Computed values

optB88-vdW run on C3Se2Cl4 [P2_1/m], neutral missing chlorine atom (site 3 of 3), 36-atom host supercell, chemical potentials taken from the elemental phases (remark: doubtful: it includes the strain energy of another functional's geometry) finished: energy of formation = 2.8 eV